First-principles data

Compound & Case & Functional & Remark & Result \\
\hline
(101) face of α-cristobalite (SiO$_{2}$) bearing 4.9 single silanol groups per square nanometer & reaction O-H* + MoOCl4 → O-MoOCl3* + HCl, 1.63 nm² slab cell, gas phase at 10 Pa & transition-state theory on rev-vdW-DF2//r2SCAN+rVV10 & this method missed its lab check on sticking probabilities; a lower path may exist & k$_{B}$ T² d ln k/dT for the reaction from the adsorbed state at 250 °C 0.60 eV; log10 of the surface reaction rate constant relative to the adsorbed state, k in s⁻¹, T = 250 °C 7.1; decadic logarithm of the reverse reaction rate constant, k in s⁻¹, at 250 °C 8.1; log10 γ (γ = reaction probability per collision) at 250 °C -4.0 \\
amorphous phase of InGaZnO$_{4}$ (270 K/ps quench) & O atom (bonded to 1 In and 2 Ga; 3.67 Å from the defect) at an O vacancy (charge 0; the missing O was bonded to 1 Ga and 2 Zn; nearest metals Ga at 1.5 Å, Zn at 1.7 Å, Zn at 1.9 Å, Ga at 2.7 Å and Ga at 2.7 Å) & r2SCAN & not checked against measurements; a learned potential made the glass; includes a lasting rearrangement of the glass; with the core hole its sign may differ & ΔE$_{B}$(O 1s, initial state) with respect to the pristine-film O average -0.29 eV; initial-state ΔBE(O 1s) vs. the same atom without the defect -0.14 eV \\